First-principles data

PET-OMat-S+D3(BJ) (machine-learned potential) gives In4TeSe2S in P3m1 a modulus of rigidity (Hill average) of 13.31 GPa, a Young's modulus (Voigt–Reuss–Hill average) of 34.49 GPa, a single-crystal elastic constant C11 of 59.82 GPa, a single-crystal elastic constant C12 of 22.14 GPa, a single-crystal elastic constant C13 of 14.13 GPa and a single-crystal elastic constant C33 of 39.64 GPa. MACE-MPA-0+D3(BJ) (machine-learned potential) gives zinc metasilicate in C2/m a modulus of rigidity (Hill average) of 52.70 GPa, a Young's modulus (Voigt–Reuss–Hill average) of 134.0 GPa and a Hill-averaged Poisson ratio of 0.271. PET-OMat-S+D3(BJ) (machine-learned potential) gives ordered Sc0.5In0.5N in R3m a modulus of rigidity (Hill average) of 46.20 GPa, a Young's modulus (Voigt–Reuss–Hill average) of 124.2 GPa, a single-crystal elastic constant C11 of 216.3 GPa, a single-crystal elastic constant C12 of 103.7 GPa, a single-crystal elastic constant C13 of 84.63 GPa and a single-crystal elastic constant C33 of 219.3 GPa. PET-OMAD-S (machine-learned potential) predicts that MgNb3 in Pm-3n has a modulus of rigidity (Hill average) of 21.79 GPa, a Young's modulus (Voigt–Reuss–Hill average) of 61.86 GPa, a single-crystal elastic constant C11 of 193.8 GPa, a single-crystal elastic constant C12 of 95.77 GPa and a single-crystal elastic constant C44 of 11.76 GPa. DFT (PBEsol) gives KBaPbNbO6 in F-43m a modulus of rigidity (Hill average) of 81.84 GPa, a Young's modulus (Voigt–Reuss–Hill average) of 206.7 GPa, a single-crystal elastic constant C11 of 281.0 GPa, a single-crystal elastic constant C12 of 77.43 GPa and a single-crystal elastic constant C44 of 70.72 GPa. DFT-LDA gives Zn2STe in R3m a modulus of rigidity (Hill average) of 29.87 GPa, a Young's modulus (Voigt–Reuss–Hill average) of 77.84 GPa, a single-crystal elastic constant C11 of 111.2 GPa, a single-crystal elastic constant C12 of 43.47 GPa and a single-crystal elastic constant C13 of 39.54 GPa. GFN1-xTB (tight binding) gives Nb4Se3 in R-3m a modulus of rigidity (Hill average) of 20.43 GPa, a Young's modulus (Voigt–Reuss–Hill average) of 53.66 GPa, a single-crystal elastic constant C11 of 68.04 GPa, a single-crystal elastic constant C12 of 22.80 GPa, a single-crystal elastic constant C13 of 42.48 GPa and a single-crystal elastic constant C33 of 102.9 GPa. PET-MAD-S 1.6 (machine-learned potential) predicts that Cd4HgSe5 in I-4m2 has a modulus of rigidity (Hill average) of 14.58 GPa, a Young's modulus (Voigt–Reuss–Hill average) of 39.70 GPa, a single-crystal elastic constant C11 of 71.71 GPa, a single-crystal elastic constant C12 of 29.52 GPa, a single-crystal elastic constant C13 of 42.20 GPa and a single-crystal elastic constant C33 of 58.18 GPa.